compound, method, remark, enthalpy of the transition state at 298 K relative to the separated reactants for step 2 of 2 on the triplet pathway [kJ mol⁻¹]
insertion NiCl2(g) + SiF2(g) → Ni(SiClF2)Cl(g), r2SCAN-D4//ωB97X-D3(BJ), the same calculation in ωB97M-V missed its lab check on activation energies, -115.8